Calculated properties

formula & space group & case & theory & remark & result \\
\hline
bixbyite In$_2$O$_3$ & - & point defect N$_{\mathrm{O}}$, most stable geometry for each charge state & hybrid DFT (HSE06) & the supercell may bias an open shell's anisotropy; it may have changed its form; not checked against measurements & change in defect formation energy at -2% biaxial strain in the (001) plane, most favorable orientation, charge state +2, Fermi level at the VBM 6 meV \\
zinc-blende GaP & F-43m & O on P's site next to a vacancy of Ga, in its lowest form at each charge & hybrid DFT (HSE06) & it may have changed its form; not checked against measurements & change in defect formation energy at -2% biaxial strain in the (001) plane, most favorable orientation, charge state -1, Fermi level at the VBM -518 meV \\
diamond cubic Si & Fd$\bar{3}$m & (V$_{\mathrm{Si}}$ + Zn$_{\mathrm{Si}}$) complex, most stable geometry for each charge state & hybrid DFT (HSE06) & the spin is unsure; it may have changed its form; a charge isn't stable at this strain & change in defect formation energy at -2% biaxial strain in the (001) plane, most favorable orientation, charge state -2, Fermi level at the VBM -627 meV \\
cubic AlAs & - & point defect V$_{\mathrm{Al}}$, most stable geometry for each charge state & hybrid DFT (HSE06) & the same atoms are lower as another defect; the spin is unsure; a charge isn't stable at this strain; not checked against measurements & change in defect formation energy at -2% biaxial strain in the (001) plane, most favorable orientation, charge state +1, Fermi level at the VBM 0 meV \\